DFT results

r2SCAN run on a-InGaZnO (In:Ga:Zn = 3:1:1), In atom (bonded to 6 O; 3.24 Å from the defect) at an O vacancy holding one H (charge -1; as H on metal; the missing O was bonded to 3 In; nearest metals In at 1.8 Å, In at 1.9 Å, In at 2.1 Å, Ga at 3.5 Å and In at 3.7 Å) (remark: not checked against measurements; a learned potential made the glass; it may ionize in a larger cell; metals trap two of the electrons, and in HSE06 such forms are almost never as stable as charge +1; without the cell's charged background, about 0.2 eV higher per unit of positive charge; with the core hole its sign may differ) finished: In 1s binding energy shift without final-state effects, relative to the In average in the defect-free film = 0.22 eV, In 1s binding energy shift in the initial-state approximation, relative to the same atom without the defect = 0.18 eV
B2GP-PLYP-D3(BJ)//ωB97X-D3(BJ) run on the gas-phase ion-pair formation e⁻ + Al(NCO) → Al⁺ + NCO⁻ + e⁻ (remark: not checked against measurements) finished: 0 K thermochemical threshold energy = 7.67 eV
ωB97M-V without VV10//ωB97X-D3(BJ) run on gaseous Sc(NH2)3, name: triamidoscandium (remark: not checked against measurements) finished: average static electronic dipole polarizability = 9.92 Å^3
CCSD(T)//PBE0-D3(BJ) run on gas-phase reaction Rh(hfac)(C2H4)2 → Rh(hfac)(C2H4) + C2H4, hfac: hexafluoroacetylacetonato (remark: not checked against measurements) finished: reaction enthalpy for bond cleavage at 298 K = 188.1 kJ/mol